{"formula": "thermal ALD of NiSi on Ni/Si-terminated NiSi(111) using NiCl₂, SiH₄ and H₂ in sequence", "case": "doses: 10 Pa for 2 s then 100 Pa for 10 s then 100 Pa for 10 s, with 5 s purges", "xc": "a mean-field microkinetic model on optB88-vdW//rev-vdW-DF2 (worse than guessing on published processes)", "remark": "this model missed its lab check; growth from the precursor alone may be false; some by-products' volatility is assumed; unlimited, CVD-like growth from an endless supply of gas, off the film's composition, with solid NiCl2 favoured; the amount may depend on the film's assumed reach", "net Ni growth per cycle at 300 °C [atoms/nm²]": 31, "net Si growth per cycle at 300 °C [atoms/nm²]": 61}
{"formula": "bare Mo(110)", "case": "reaction MoCl5 → MoCl4* + Cl* at a full inhibitor layer of isopropanol (bound by iPrOH → C3H7O* + ½ H2; 3.9 per nm²), less one molecule per cell,, 1.54 nm² cell", "xc": "rev-vdW-DF2//r2SCAN+rVV10", "remark": "not checked against measurements; an unconfirmed saddle; the inhibitors move aside, over an unknown barrier", "TS energy relative to separated reactants [eV]": -5.73}
{"formula": "O adsorbed on clean W(110), coverage 4.7 nm⁻²", "case": "0.85 nm² supercell", "xc": "r2SCAN+rVV10", "back-bond scission count per cell": 0.0}
{"formula": "TaCl₂(OH)₄⁻ (aq)", "case": "six-coordinate octahedral, total spin 0", "xc": "B3LYP-D4/C-PCM with no outer waters", "shortest Ta–Cl bond distance [angstrom]": 2.542, "largest tantalum–chlorine bond distance [angstrom]": 2.547, "length of the shortest Ta–OH bond [angstrom]": 1.942, "longest Ta–OH bond length [angstrom]": 1.950}